First-principles data

DFT (r2SCAN) predicts that rhombohedral InRh2Cd [R-3m] (in the unit cell of MnRh2In) has a computed Eg of 0.00 eV.

DFT-PBEsol predicts that Be2Cd2STe3 [P-4m2] has a computed Eg of 0.87 eV.

DFT (r2SCAN) gives orthorhombic Mo2W [Fmmm] a computed Eg of 0.00 eV.

revM06 gives rhombohedral Zn2CdBeSe4 [R3m] a computed Eg of 3.69 eV.

hybrid DFT (HSE06) gives trigonal Al2GaPAs2 [P3m1] a computed Eg of 1.96 eV.

hybrid DFT (HSE06) gives rock-salt SrO [Fm-3m] (+1.6% biaxial strain in the (001) plane) a computed Eg of 4.67 eV. Experimentally, unstrained SrO (Fm-3m) has a band gap of 6.0 eV.

r2SCAN+SOC gives Ba2PdGe [Amm2] a computed Eg of 0.00 eV.

evGW@r2SCAN predicts that AuAlS2 [Pccm] has a computed Eg of 2.29 eV.

hybrid DFT (HSE06) gives orthorhombic NiCo5Sc2B4 [Cmmm] a computed Eg of 0.00 eV.

hybrid DFT (HSE06) gives α-quartz SiO2 ((0001)-plane biaxial strain: -2%) a computed Eg of 7.94 eV. In experiments on unstrained SiO2 (quartz, P3121), the band gap is 9.0 eV (approximate).

SCAN+rVV10 gives SrScPt2Ga2 [P-3m1] a computed Eg of 0.00 eV.

SCAN gives half-Heusler MgLiAs a computed Eg of 1.76 eV.